r2SCAN meta-GGA gives interstitial Au in Zn4SeS3 (P-43m) (an ordered alloy) a Q_Bader(Au), q = +1 of 0.03 e and a Q_Bader(Au), q = -1 of -0.50 e.
r2SCAN meta-GGA gives interstitial Au in HfSiO4 (I41/amd) a Q_Bader(Au), q = +3 of 1.08 e, a Q_Bader(Au), q = +2 of 0.71 e, a Q_Bader(Au), q = +1 of 0.31 e and a Q_Bader(Au), q = -1 of -0.61 e.